| compound | symmetry | system | theory | remark | result |
|---|---|---|---|---|---|
| HgK | P-1 | r2SCAN-relaxed structure, a < b < c | r2SCAN + Boltzmann transport with a constant mean free path | not checked against measurements | transverse orbital magnetoresistance Δρ/ρ (averaged over three axes, with field times mean free path at 100 T nm) 3.2 %; transverse orbital magnetoresistance Δρ/ρ (averaged over three axes, with field times mean free path at 1000 T nm) 59 %; longitudinal orbital magnetoresistance Δρ/ρ (averaged over three axes, with field times mean free path at 100 T nm) 1.6 %; longitudinal orbital magnetoresistance Δρ/ρ (averaged over three axes, with field times mean free path at 1000 T nm) 25 % |
| wurtzite-type ZnO with magnesium substituted on 50% of the cation sites | - | (0001)-oriented film at 0% biaxial strain, single Zn24Mg24O48 special quasirandom structure | r2SCAN+rVV10 | not checked against measurements | lattice constant a 3.247 Å; lattice constant c 5.133 Å |
| AlTi | P4/mmm | V_Al–C complex, 4 Ti and 1 Al around the carbon atom | r²SCAN | run without spin, though r2SCAN would give the crystal moments | vibrational energy ħω of C in the fixed host (lowest of three modes) 55 meV; vibrational energy ħω of C in the fixed host (middle of three modes) 81 meV; vibrational energy ħω of C in the fixed host (highest of three modes) 81 meV |
| reaction Ni(EtCp)* + O* → Ni(cyclo[C(CHCH3)CHCHCHCH])* + OH* on Ni(111) | - | - | RPBE//rev-vdW-DF2 | this method puts whole depositions too far uphill | reaction energy (each species adsorbed separately) 1.10 eV |
| gas-phase ion-pair formation e⁻ + SiF3(NEtMe) → SiF2(NEtMe)⁺ + F⁻ + e⁻ | - | - | CCSD(T)//ωB97X-D3(BJ) | not checked against measurements | thermochemical threshold energy at 0 K 10.67 eV |
| SiH2(NEt2)2 adsorbed on TiN(111), with a full layer of O in the places of the next N | - | coverage 0.68 per nm², reacted: its Si on 1 O, rearranged, and in the adsorbate 1 Si-H bond opened and 1 N-H bond formed | vdW-DF2 | not checked against measurements; an idealized termination; other products may be lower | reactive adsorption energy from the gas (negative if exothermic) -1.86 eV |
| an extra Ag atom in amorphous Cu50Zr50 | - | relaxed from the largest voids, mean over sites | r²SCAN | a learned potential made the glass | magnetic moment of Ag (at rest) 0.0 μB; distance from Ag to its nearest atom (at rest) 2.60 Å |
| α-Al2O3 | R-3c | Si on Al's site next to interstitial H, charge -1, spin 1/2, about C3 symmetry, nucleus: Al with 6 O at 1.84 to 1.98 Å, 3.2 Å from the atom with the most spin, mean of 3 alike | HSE | the sign means little, as η is near 1 | quadrupole coupling eQVzz/h of ²⁷Al 1.99 MHz; field-gradient asymmetry η 0.91 |
| BN | F-43m | fluorine at an interstitial site (F_i), defect charge of +1 | r²SCAN | - | distance from F to B (the 2nd to 3rd nearest B) 2.04 Å; stretching force constant between F and B (the 2nd to 3rd nearest B) 7.6 eV/Å² |
| NiCl* + * → Ni* + Cl* on Si-terminated NiSi2(111), with * a surface site | - | - | harmonic transition-state theory on optB88-vdW//rev-vdW-DF2 | the same calculation in rev-vdW-DF2 missed its lab check on barriers | log10 of the forward rate constant in s⁻¹ (200 °C) 2.1; log10 of the forward rate constant in s⁻¹ (300 °C) 4.0; log10 of the forward rate constant in s⁻¹ (400 °C) 5.3; log10 of the backward rate constant in s⁻¹ (300 °C, per site at unit coverages) 2.1 |
| c-Ge (Fd-3m) at a substitutional Si doping level of 3.4×10²⁰ cm⁻³ (atomic fraction 0.781%) | - | neutral dopants in a periodic supercell, undoped r2SCAN lattice parameters | r²SCAN | - | mean linear lattice strain if the cell were freed -0.037 %; linear lattice strain per dopant density -1.07 Å³ |
| AlN (wurtzite), Be content 16.7% and Si content 16.7% of cation sites | - | fully relaxed, single Al32Be8Si8N48 SQS | DFT-LDA | the same calculation in r2SCAN+rVV10 missed its lab check | electromechanical coupling kt² 6.0 % |
| SiCl-covered Ni-terminated δ-Ni2Si(100), indexed with b < a < c | - | simulation cell of 1.05 nm² in the surface plane | RPBE//rev-vdW-DF2 | not checked against measurements | mean formation energy per adsorbate (1.0 per nm², against SiH4(g), HCl(g) and H2(g)) -1.43 eV; mean formation energy per adsorbate (5.7 per nm², against SiH4(g), HCl(g) and H2(g)) -1.29 eV; mean formation energy per adsorbate (7.6 per nm², against SiH4(g), HCl(g) and H2(g)) -1.28 eV; mean formation energy per adsorbate (8.6 per nm², against SiH4(g), HCl(g) and H2(g)) -1.09 eV; mean formation energy per adsorbate (9.6 per nm², against SiH4(g), HCl(g) and H2(g)) -0.93 eV; mean formation energy per adsorbate (10.5 per nm², against SiH4(g), HCl(g) and H2(g)) -0.72 eV |
| amorphous InGaZnO4 of low density (5.53 g/cm³) | - | In atom (neighbours O at 2.08, 2.13 and 2.26 Å; H at 1.69 Å; nearest metal Ga at 3.37 Å; 1.69 Å from the defect) at an O vacancy holding one H (charge -1; as H on metal; the missing O was bonded to 2 In and 1 Zn; nearest metals Zn at 1.7 Å, In at 1.7 Å, In at 2.3 Å, Zn at 3.2 Å and In at 3.3 Å) | LAK on r2SCAN geometries | such values missed their lab check, which had only other elements; a learned potential made the glass; metals trap two of the electrons, and in HSE06 such forms are almost never as stable as charge +1 | quadrupole coupling C_Q of ¹¹⁵In -584 MHz; field-gradient asymmetry η 0.55 |
| AlMe2Cl adsorbed on bare monoclinic ZrO2(-111) | - | non-dissociative adsorption, θ = 0.75 nm⁻² | RPA+rSE@PBEsol//r2SCAN+rVV10 | not checked against measurements; counts from the monomer, though the vapour can be largely dimers | adsorption energy (negative if bound) -2.73 eV |
| clean Rh(111) surface | - | Cl atom (bonded to Al) of intact adsorbed AlMeCl2, adsorbed at an areal density of 1.01/nm² | r2SCAN ΔSCF on r2SCAN+rVV10 geometries | its lab check passed, but had no case like this | core-level Cl 2p3/2 binding energy (from the Fermi level, calibrated to one measured line) 198.34 eV |
| the reaction SiBr2Cl* → SiBrCl* + Br* on Si-terminated TiSi(210) (axes b < c < a) | - | - | rev-vdW-DF2 | this method missed its lab check | activation barrier from the adsorbed reactant 0.08 eV |
| O-vacancy defect in a-In-Ga-Zn-O of metal composition In:Ga:Zn = 2:1:2 (atomic) | - | per-site values, averaged | HSE06 (relaxed in HSE06) | a learned potential made the glass; not checked against measurements | lowest single-hop barrier (charge +2, the vacancy moves) 0.60 eV |
| one Sr atom on free-standing monolayer 1H-MoS2 with two S vacancies, one in each face and as close as they can be | - | - | HSE06+rVV10 on r2SCAN+rVV10 geometries | the same calculation in r2SCAN+rVV10 missed its lab check | binding energy (at its deepest site, against the free atom, positive if bound) 4.09 eV; energy relative to the free atom (at the transition state for passing through) 2.17 eV; energy relative to an adatom on the pristine sheet (at its deepest site) -2.45 eV; energy relative to an adatom on the pristine sheet (at the transition state for passing through) 3.81 eV |
| gaseous YCp2⁻ | - | singlet, anion of: bis(cyclopentadienyl)yttrium | ωB97X-D3(BJ) | - | shortest Y-C distance (center to ligand) 2.646 Å; longest Y-C distance (center to ligand) 2.669 Å; Cp-Y-Cp angle 129 degrees |
| adsorbed TaCl2 species on the N-terminated (10-11) facet of ε-phase TaN | - | - | rev-vdW-DF2 | this method missed its lab check | formation energy (against Ta(s), HCl(g) and H2(g)) -3.61 eV |
| TaF* + H* → Ta* + HF* on an Si-terminated TaSi2(10-12) slab | - | - | harmonic transition-state theory on rev-vdW-DF2 | this method missed its lab check on barriers; only an estimate, as no saddle converged | log10 of the forward rate constant in s⁻¹ (200 °C, per site at unit coverages) -14.6; log10 of the forward rate constant in s⁻¹ (300 °C, per site at unit coverages) -9.4; log10 of the forward rate constant in s⁻¹ (400 °C, per site at unit coverages) -5.7 |
| a-InGaZnO (In:Ga:Zn = 4:2:3) | - | In atom (bonded to 6 O at 2.15 to 2.27 Å), melt-quench model no. 1, without defects | LAK on r2SCAN geometries | such values missed their lab check, which had only other elements; a learned potential made the glass | quadrupole coupling C_Q of ¹¹⁵In -132 MHz |
| HfCl4 + H2O2 → Hf(OOH)Cl3 + HCl (gas-phase protonolysis) | - | - | r2SCAN-D4//ωB97X-D3(BJ) | the same calculation in ωB97M-V missed its lab check on transition metals' reaction enthalpies | reaction enthalpy at 298 K -4.1 kJ/mol |